crystal	symmetry	system	method	remark	defect formation energy [eV]
half-Heusler YAuSn	F4̄3m	neutral gold vacancy, 24-atom cell, from the pure elements	MACE-MPA-0 (machine-learned potential)	-	1.66
GaAl₅N₆	P3m1	neutral nitrogen vacancy (site 1 of 6), 48-atom cell, from the pure elements	PBEsol	-	5.57
Ge3N4	P31c	neutral N vacancy (site 2 of 4), 28-atom cell, Ge-rich	r2SCAN	-	2.95
Zr3GeO8	Cmmm	neutral H interstitial, 24-atom cell, from the pure elements	r2SCAN	-	1.16
W3GeSi5	Fmm2	neutral O interstitial, 27-atom cell, from the pure elements	r2SCAN+D3(BJ)-ATM	doubtful: it includes the strain energy of another functional's geometry	1.63
ζ-Nb₂O₅	-	neutral niobium vacancy, 28-atom cell, O-rich	PW91	doubtful: it includes the strain energy of another functional's geometry	6.77
Li₃Ag	Fm3̄m	neutral lithium antisite on the silver site, 32-atom cell, Li-rich	WC	doubtful: it includes the strain energy of another functional's geometry	0.11
ScSi2NbO8	I-4m2	neutral Nb-on-Si antisite (site 1 of 2), 36-atom cell, from the pure elements	PBEsol	-	2.99
Na₂Ti₂Sb₂O	I4/mmm	neutral sodium antisite on the titanium site, 35-atom cell, from the pure elements	rSCAN	doubtful: it includes the strain energy of another functional's geometry	1.38
Ca3PbF8	Pm-3m	neutral Pb-on-Ca antisite, 24-atom cell, from the pure elements	PBE	-	4.78
LiBaF3	Pm-3m	neutral F interstitial, 40-atom cell, from the pure elements	SevenNet-0 (machine-learned potential)	-	0.46
MgZn2O3	Cm	neutral Mg-on-Zn antisite (site 3 of 4), 36-atom cell, from the pure elements	revPBE	doubtful: it includes the strain energy of another functional's geometry	-2.39
NbS₂Cl₂	C2/m	neutral chlorine vacancy, 30-atom cell, from the pure elements	SevenNet-l3i5 (machine-learned potential)	doubtful: it includes the strain energy of another functional's geometry	1.73
CsO₂	I4/mmm	neutral oxygen vacancy, under -2% of biaxial strain in the (001) plane, 24-atom cell, Cs-rich	PET-OMat-S (machine-learned potential)	-	0.11
GeSi2	P3m1	neutral Ge vacancy (next to 4 Ge), 48-atom cell, Ge-rich	RPBE	doubtful	2.03
Mg₄HfZrO₈	C2/m	neutral hafnium antisite on the magnesium site (6-fold site), 28-atom cell, from the pure elements	PBEsol	-	1.41
YLaSb₂Te₂	P4mm	neutral antimony vacancy, 24-atom cell, from the pure elements	PET-OMAD-S (machine-learned potential)	-	0.90
HfSi₅N₈	I4̄	neutral nitrogen vacancy (next to 2 Si), 28-atom cell, from the pure elements	MACE-MPA-0 (machine-learned potential)	-	2.55
GaAlO₃	Cm	neutral aluminum antisite on the gallium site (4-fold site), 30-atom cell, from the pure elements	MACE-MPA-0 (machine-learned potential)	-	-2.87
Cu2Sb-type MnAlGe	P4/nmm	neutral Al-on-Mn antisite, 24-atom cell, from the pure elements	PBEsol	-	0.89
Si5C3	P1	neutral C vacancy (site 3 of 3), 32-atom cell, C-rich	LDA	doubtful: it includes the strain energy of another functional's geometry	0.57
In₃Al₃P₄As₂	Cm	neutral aluminum antisite on the indium site (next to 4 P), 36-atom cell, from the pure elements	PBE	doubtful: it includes the strain energy of another functional's geometry	-0.89
chalcopyrite BeSiAs₂	-	neutral arsenic vacancy, 32-atom cell, from the pure elements	LDA	doubtful: it includes the strain energy of another functional's geometry	3.32
LaB₅C	P4mm	neutral carbon vacancy, 56-atom cell, from the pure elements	PET-MAD-S 1.6 (machine-learned potential)	-	0.33
GaInN2	P3m1	neutral In interstitial, 36-atom cell, from the pure elements	MACE-MPA-0+D3(BJ) (machine-learned potential)	-	6.03
BaO2	Immm	neutral O vacancy, under -1.6% of biaxial strain in the (100) plane, 24-atom cell, O-rich	PBEsol	-	0.79
WGeSi	I4mm	neutral interstitial nitrogen atom, 27-atom cell, from the pure elements	PET-OMAD-S (machine-learned potential)	-	2.03
MgScB₄	Pmmm	neutral boron self-interstitial, 24-atom cell, from the pure elements	LDA	doubtful: it includes the strain energy of another functional's geometry	3.23
Li₄Ag₂InBi	R3m	neutral lithium antisite on the silver site (next to 1 Bi, 3 In and 10 Li), 32-atom cell, from the pure elements	revPBE+D3(BJ)	doubtful: it includes the strain energy of another functional's geometry	-0.04
4H-ZnS	-	neutral sulfur vacancy (site 1 of 2), 32-atom cell, Zn-rich	LDA	doubtful: it includes the strain energy of another functional's geometry	2.54
TaVC	P3m1	neutral Ta-on-V antisite, 27-atom cell, from the pure elements	PBEsol	-	-0.13
HfWTi₂O₈	Cmm2	neutral titanium vacancy (site 2 of 2), 24-atom cell, from the pure elements	PBEsol	-	3.65